formula & functional & remark & result \\
\hline
the reaction SiH3Cl* → SiH3* + Cl* on Si-terminated tetragonal WSi2(112) & harmonic transition-state theory on optB88-vdW//rev-vdW-DF2 & the same calculation in rev-vdW-DF2 missed its lab check on barriers & log10 of the forward rate constant in s⁻¹ (200 °C) 7.9; log10 of the forward rate constant in s⁻¹ (300 °C) 8.5; log10 of the forward rate constant in s⁻¹ (400 °C) 8.9; log10 of the backward rate constant in s⁻¹ (300 °C, per site at unit coverages) -2.3; log10 of the reaction probability per collision from the gas (300 °C) -3.3 \\
the reaction Ti(CH3CH(CH3)OH)(NH)* → Ti(NH)* + CH3CH(CH3)OH* on N/Ti-terminated TiN(100) & harmonic transition-state theory on RPBE//rev-vdW-DF2 & - & log10 of the forward rate constant in s⁻¹ (200 °C) 5.1; log10 of the forward rate constant in s⁻¹ (300 °C) 6.5; log10 of the forward rate constant in s⁻¹ (400 °C) 7.6; log10 of the backward rate constant in s⁻¹ (300 °C, per site at unit coverages) 10.9 \\
the reaction SiH3SiHSiH3* → SiH3SiH* + SiH3* on Si-terminated NbSi2(10-12) & harmonic transition-state theory on r2SCAN+rVV10//rev-vdW-DF2 & the same calculation in rev-vdW-DF2 missed its lab check on barriers & log10 of the forward rate constant in s⁻¹ (200 °C) 9.6; log10 of the forward rate constant in s⁻¹ (300 °C) 10.2; log10 of the forward rate constant in s⁻¹ (400 °C) 10.6; log10 of the backward rate constant in s⁻¹ (300 °C, per site at unit coverages) 5.5 \\
surface reaction CH$_{3}$C(CH$_{2}$)N* + O* ⟶ CH$_{3}$C(CH)N* + OH* on the Co(0001) slab & harmonic transition-state theory on optB88-vdW//rev-vdW-DF2 & the same calculation in rev-vdW-DF2 missed its lab check on barriers & log10 of the forward rate constant in s⁻¹ (200 °C, per site at unit coverages) 1.7; log10 of the forward rate constant in s⁻¹ (300 °C, per site at unit coverages) 3.8; log10 of the forward rate constant in s⁻¹ (400 °C, per site at unit coverages) 5.2; log10 of the backward rate constant in s⁻¹ (300 °C, per site at unit coverages) 5.9 \\